At the DD-PBE0 on HSE06 geometries level, an Al–C defect pair (Al$_{\mathrm{Si}}$–C$_{\mathrm{i}}$) in diamond cubic elemental silicon [Fd$\bar{3}$m, cubic] (charge 0, spin 1/2, about C2v symmetry, nucleus: Si with 4 Si at 2.34 to 2.36 Å, 5.26 Å from the atom with the most spin, mean of 4 alike) shows a Voronoi spin population of the atom of 0.013 electrons.
At the HSE06 level, In-doped wurtzite AlN (25% of cations replaced), dopants in full columns along [0001] (relaxed lattice, Al$_{36}$In$_{12}$N$_{48}$ simulation cell) shows a static dielectric constant in the c-plane, strain-clamped of 8.61 and a static relative permittivity ε$_r$ along c at constant strain of 9.99.
According to scalar-relativistic CCSD(T), a pair of neutral Ni and Lu atoms in vacuum (lowest state found, E(AB) − E(A) − E(B)) (remark: not checked against measurements; less sure, as one determinant describes the pair poorly) has an interatomic potential at 1 Å of 126.8 eV, an interatomic potential at 1.1 Å of 75.32 eV and an interatomic potential at 1.2 Å of 44.41 eV.
At the RPBE//rev-vdW-DF2 level, HCN adsorbed on Al/Ni-terminated NiAl(110) (remark: the same calculation in rev-vdW-DF2 missed its lab check) shows an adsorption energy (negative values indicate binding) of -0.42 eV and a formation energy taking CH$_4$(g), NH$_3$(g) and H$_2$(g) as reference states of 2.78 eV.
According to r2SCAN-D4//PBE0-D3(BJ), the gas-phase reaction AlF3(thf) → AlF3 + THF (thf: tetrahydrofuran) (remark: this method missed its lab check) has a bond dissociation enthalpy at 298 K of 163.4 kJ/mol.
At the rev-vdW-DF2 level, an adsorbate layer of CH$_3$ on Si-terminated RhSi(011) with the MnP structure (axes c > a > b) (slab area 1.58 × 10⁻¹⁴ cm² per cell) shows a work function Φ at 5.1 nm⁻² of 4.46 eV, a layer-averaged Bader charge of the adsorbates at a surface density of 5.1 nm⁻² of -0.64 e, a work function Φ at 6.3 nm⁻² of 4.41 eV, a layer-averaged Bader charge of the adsorbates at a surface density of 6.3 nm⁻² of -0.55 e, a work function Φ at 7.6 nm⁻² of 4.35 eV and a layer-averaged Bader charge of the adsorbates at a surface density of 7.6 nm⁻² of -0.49 e.
According to CCSD(T)//PBE0-D3(BJ), the gas-phase reaction SiFCl3 → SiFCl2 + Cl has a bond dissociation enthalpy at 298 K of 465.7 kJ/mol.
At the ωB97M-V//ωB97X-D3(BJ) level, gaseous NiCl(NH3) (name: amminechloronickel) (remark: not checked against measurements; an electronic state is unsure) shows an adiabatic ionization energy of 7.89 eV.
According to r2SCAN-D4/SMD//B3LYP-D4 with no outer waters, the ligand-exchange equilibrium [Cd(H$_2$O)$_7$]²⁺ + C$_3$H$_4$N$_2$ ⇌ [Cd(C$_3$H$_4$N$_2$)(H$_2$O)$_5$]²⁺ + 2 H$_2$O in water (ligand, in any protonation state: pyrazole) (remark: the same calculation in ωB97M-V/SMD missed its lab check; the method's mean absolute error on like measurements is 8.8 log units) has a common logarithm of the equilibrium binding constant at 25 °C of 1.6.
At the ωB97M-V//ωB97X-D3(BJ) level, the dipolar dissociation (DD) channel e⁻ + WHF$_3$ → F⁻ + [WHF$_2$]⁺ + e⁻ (gas phase) (remark: not checked against measurements) shows a minimum energy thermochemically required for the reaction at 0 K of 10.47 eV.
At the LC-ωPBE-D3(BJ)/SMD//B3LYP-D4 level, the aqueous cleavage of the Si-C bond of Si(OH)3-CH2OH (a cluster model of a low-k film, as made or after a plasma) by F⁻ (extra explicit waters: 3, etchant: 1 M, mechanism: associative) (remark: this method missed its lab check; the change with temperature is unreliable) shows a log₁₀(k$_{TST}$/s⁻¹) per bond (80 °C, [etchant] = 1 M) of -12.3.
According to r2SCAN-D4/SMD//B3LYP-D4 with no outer waters, the complexation reaction [CrO$_2$(O$_2$)(H$_2$O)] + H$_2$O$_2$ ⇌ [CrO(O$_2$)$_2$(H$_2$O)] + H$_2$O in aqueous medium (ligand, in any protonation state: peroxide) (remark: not checked against measurements, and ωB97M-V/SMD's mean absolute error on binding constants is 8.1 log units) has a log K value for the reaction at 25 °C of 7.6.
According to transition-state theory on r2SCAN+rVV10, the reaction [C4H6O]H* + RuO4 → [C4H6O]ORuO2(OH)* at a full inhibitor layer of butanal (bound by butanal → C4H7O* + ½ H2; 3.8 per nm²) on clean ruthenium (0001) surface (cell footprint 1.57 nm², gas pressure set to 10 Pa) (remark: not checked against measurements; its electronic state is in doubt; the adsorbed precursor is ionized, so this holds only at about one per cell; with estimated vibrations) has a lg(r$_{net}$ / s⁻¹) per site, competing pathways excluded, T = 150 °C of 4.3, a lg(r$_{net}$ / s⁻¹) per site, competing pathways excluded, T = 250 °C of 4.2 and a lg(r$_{net}$ / s⁻¹) per site, competing pathways excluded, T = 350 °C of 4.0.
According to DD-PBE0 on r2SCAN+rVV10 geometries, zirconium-alloyed rutile TiO$_2$ containing 1 Zr in place of Ti per 16 formula units (stress-free, space group Fmmm) (remark: not checked against measurements; its symmetry isn't settled) has a calculated band gap of 3.04 eV.
At the rev-vdW-DF2 level, H adatom on the Rh(211) surface with an initial O areal density of 7.5 nm⁻² (slab area 1.07 × 10⁻¹⁴ cm² per cell) shows a Bader net charge Q$_{ads}$ of -0.11 e, an adsorption-induced work function change of 0.13 eV and a top harmonic vibrational frequency of the adsorbed species of 1360 1/cm.
At the ωB97X-D3(BJ) level, gaseous SbH2(vinyl)⁺ (doublet, rearranged, cation of: dihydrido(vinyl)antimony) shows a Hirshfeld charge on Sb of 0.60 e and a Hirshfeld spin on Sb of 0.78.